[DFT-PBEsol] α-cristobalite SiO2(101) with 4.9 single silanols per nm², band of the O-H stretch of hydrogen-bonded OH bonded to Hf and Si (one mode per cell) at the reacting site after the step Ge-O-H* + HfCl4 → Ge-O-HfCl3* + HCl (earlier: GeCl4 binds at O-H and loses Cl as HCl, then H2O replaces the grafted group's Cl with OH, releasing HCl (three times)), 1.6 nm² cell (remark: not checked against measurements; the product may have lower forms; rough, from few k-points): IR band intensity per simulation cell (sum over both field directions parallel to the surface) = 1200 km/mol
[rev-vdW-DF2] H/Si(100)-(2×1) at 1 ML coverage (one H on each dimerized Si), band of the bend of CH bonded to two C and Ru (the 5th highest in wavenumber of 6 such; 2 modes per cell) at the reacting site after the step Si-H* + RuCp2 → Si-Ru(C5H5)* + CpH, 1.2 nm² surface cell (remark: not checked against measurements; the product may have lower forms): IR intensity per cell from the dynamic dipole normal to the surface = 0.0 km/mol